Crystal  System  Method  Remark  Result
α-cristobalite SiO2(101) with 4.9 single silanols per nm²  C atom (in C9H24HfN3O3; bonded to 3 H and N; one of 3 alike) of the adsorbed product of the step O-Hf(NEtMe)3* + O3 → O-Hf(NEtMe)2(NMeCHMe-OOOH)* (earlier: Hf(NEtMe)4 binds at O-H and loses NEtMe as HNEtMe), coverage 0.61 per nm²  r2SCAN+rVV10  the product may have lower forms  length of the shortest carbon–hydrogen bond 1.09 Å; largest bond length d(C–H) 1.10 Å; bond length d(C-N) 1.45 Å; z coordinate relative to the highest non-hydrogen atom of the slab without adsorbate 3.2 Å
Mo(110) surface with a 1/2 ML (2×1) oxygen overlayer in threefold sites  C atom (bonded to 2 H, C and Zn) of intact adsorbed ZnEt2, adsorbate coverage of 0.89 per nm²  r2SCAN+rVV10  at best metastable, as a reacted form is lower  length of the shortest carbon–hydrogen bond 1.09 Å; largest bond length d(C–H) 1.10 Å; r(C-C) 1.52 Å; bond length d(C-Zn) 1.97 Å; z coordinate relative to the highest non-hydrogen atom of the slab without adsorbate 2.4 Å
bare W(110)  C atom (in C4H10AlO; bonded to 3 H and C; one of 2 alike) of reacted AlMe2(OiPr) (split into C4H10AlO (on W) and CH3 (on W)), coverage 0.88 per nm²  r2SCAN+rVV10  other products may be lower  length of the shortest carbon–hydrogen bond 1.09 Å; largest bond length d(C–H) 1.10 Å; r(C-C) 1.51 Å; z coordinate relative to the highest non-hydrogen atom of the slab without adsorbate 3.6 Å
hydroxylated α-Al2O3(0001) surface with 15.3 bridging OH groups per nm²  C atom (in C8H24N4Ta; bonded to 3 H and N; one of 8 alike) of the adsorbed product of the step O-H* + Ta(NMe2)5 → O-Ta(NMe2)4* + HNMe2, adsorbate coverage of 0.73 per nm²  r2SCAN+rVV10  the product may have lower forms  length of the shortest carbon–hydrogen bond 1.08 Å; largest bond length d(C–H) 1.10 Å; bond length d(C-N) 1.44 Å; z coordinate relative to the highest non-hydrogen atom of the slab without adsorbate 2.8 Å
Ru(0001), with a quarter layer of O in hcp hollows (2×2)  C atom (in C8H10O2Ru; bonded to 2 H, C and Ru; one of 2 alike) of the adsorbed product of the step Ru(dmbd)(CO)3 → Ru(dmbd)(CO)2* + CO* (dmbd = 2,3-dimethylbutadiene), coverage 0.99 per nm²  r2SCAN+rVV10  the product may have lower forms  length of the shortest carbon–hydrogen bond 1.08 Å; largest bond length d(C–H) 1.09 Å; r(C-C) 1.42 Å; bond length d(C-Ru) 2.19 Å; z coordinate relative to the highest non-hydrogen atom of the slab without adsorbate 3.1 Å
bare (0001) β-Si3N4  C atom (in C3H9Si; bonded to 3 H and Si; C-Si 1.87 Å) of the adsorbed product of the step SiMe3(NMe2) → SiMe3* + NMe2*, adsorbate coverage of 0.67 per nm²  r2SCAN+rVV10  the surface is metastable, as it has a lower form; the product may have lower forms  length of the shortest carbon–hydrogen bond 1.08 Å; largest bond length d(C–H) 1.09 Å; z coordinate relative to the highest non-hydrogen atom of the slab without adsorbate 2.9 Å
bare RuAl(110)  C atom (bonded to 2 H and 2 C) of intact adsorbed (2,4-dimethylpentadienyl)(ethylcyclopentadienyl)ruthenium, coverage 1.00 per nm²  r2SCAN+rVV10  partly dissociated, with a bond stretched by over 18%  length of the shortest carbon–hydrogen bond 1.09 Å; largest bond length d(C–H) 1.12 Å; C-C bond length (min) 1.49 Å; d_max(C–C) 1.53 Å; z coordinate relative to the highest non-hydrogen atom of the slab without adsorbate 3.0 Å
(-111)-oriented monoclinic HfO2 after surface hydroxylation (2.3 × 10¹⁴ terminal and 2.3 × 10¹⁴ bridging OH groups/cm²)  C atom (bonded to 2 H, C and Ru) of intact adsorbed (2,4-dimethylpentadienyl)(ethylcyclopentadienyl)ruthenium, adsorbate coverage of 0.76 per nm²  r2SCAN+rVV10  -  length of the shortest carbon–hydrogen bond 1.08 Å; largest bond length d(C–H) 1.09 Å; r(C-C) 1.43 Å; bond length d(C-Ru) 2.18 Å; z coordinate relative to the highest non-hydrogen atom of the slab without adsorbate 2.0 Å
bare Co(0001)  C atom (in CH3; bonded to 3 H, and to 3 Co of the surface) of reacted SiMe3Cl (split into C2H6Si (on Co), CH3 (on Co) and Cl (on Co)), coverage 1.19 per nm²  r2SCAN+rVV10  other products may be lower  length of the shortest carbon–hydrogen bond 1.10 Å; largest bond length d(C–H) 1.11 Å; shortest C(adsorbate)–Co(surface) bond length 2.15 Å; longest C–Co bond length to the surface 2.17 Å; z coordinate relative to the highest non-hydrogen atom of the slab without adsorbate 1.7 Å
clean Rh(111) surface  C atom (in C2H5; bonded to 2 H and C, and to 2 Rh of the surface; one of 2 alike) of reacted GaEt3 (split into C2H5Ga (on Rh) and 2 × C2H5 (on Rh)), adsorbate coverage of 1.01 per nm²  r2SCAN+rVV10  other products may be lower  length of the shortest carbon–hydrogen bond 1.10 Å; largest bond length d(C–H) 1.16 Å; r(C-C) 1.52 Å; shortest C(adsorbate)–Rh(surface) bond length 2.10 Å; longest C–Rh bond length to the surface 2.41 Å; z coordinate relative to the highest non-hydrogen atom of the slab without adsorbate 1.9 Å
bare Ir(111)  C atom (bonded to 3 H and Ga; C-Ga 1.95 Å; one of 2 alike) of intact adsorbed GaMe3, coverage 0.98 per nm²  r2SCAN+rVV10  at best metastable, as a reacted form is lower  length of the shortest carbon–hydrogen bond 1.09 Å; largest bond length d(C–H) 1.10 Å; z coordinate relative to the highest non-hydrogen atom of the slab without adsorbate 3.7 Å
hydroxylated monoclinic ZrO2(-111), with 4.5 bridging OH per nm²  C atom (in C7H12HfNO; bonded to 3 H and N; one of 2 alike) of the adsorbed product of the step O-Hf(C5H5)(NMe2)2* + H2O → O-Hf(C5H5)(NMe2)(OH)* + HNMe2 (earlier: HfCp(NMe2)3 binds at O-H and loses NMe2 as HNMe2), coverage 0.75 per nm²  r2SCAN+rVV10  the product may have lower forms  length of the shortest carbon–hydrogen bond 1.09 Å; largest bond length d(C–H) 1.10 Å; bond length d(C-N) 1.47 Å; z coordinate relative to the highest non-hydrogen atom of the slab without adsorbate 1.9 Å
bare TiN(100)  C atom (in C3H7Cl2Si; bonded to 3 H and C) of reacted Si(nPr)Cl3 (split into C3H7Cl2Si (on Ti) and Cl (on Ti)), coverage 0.86 per nm²  r2SCAN+rVV10  other products may be lower  length of the shortest carbon–hydrogen bond 1.09 Å; largest bond length d(C–H) 1.10 Å; r(C-C) 1.53 Å; z coordinate relative to the highest non-hydrogen atom of the slab without adsorbate 3.3 Å
bare, unpassivated amorphous InGaZnO4  C atom (bonded to 3 H and C) of intact adsorbed Pt(MeCp)Me3, adsorbate coverage of 0.86 per nm²  r2SCAN+rVV10  one small patch, and a learned potential made the glass  length of the shortest carbon–hydrogen bond 1.09 Å; largest bond length d(C–H) 1.10 Å; r(C-C) 1.49 Å; z coordinate relative to the highest non-hydrogen atom of the slab without adsorbate 1.0 Å
gaseous trimethyl(pyrrolidino)silane (SiMe3(NC4H8))  C atom (bonded to 2 H, N and C; one of 2 alike), isolated molecular species  r2SCAN+rVV10  -  length of the shortest carbon–hydrogen bond 1.09 Å; largest bond length d(C–H) 1.10 Å; bond length d(C-N) 1.46 Å; r(C-C) 1.53 Å
clean (010)-oriented NiSi surface (Pnma convention, b shorter than a and c)  C atom (bonded to 3 H and Al, and to Ni of the surface) of intact adsorbed AlMe2Cl, adsorbate coverage of 0.89 per nm²  r2SCAN+rVV10  the thin slab distorts; the surface is metastable, as it has a lower form; at best metastable, as a reacted form is lower  length of the shortest carbon–hydrogen bond 1.09 Å; largest bond length d(C–H) 1.10 Å; bond length d(C-Al) 2.04 Å; distance from adsorbate C to the bonded surface Ni atom 2.23 Å; z coordinate relative to the highest non-hydrogen atom of the slab without adsorbate 2.4 Å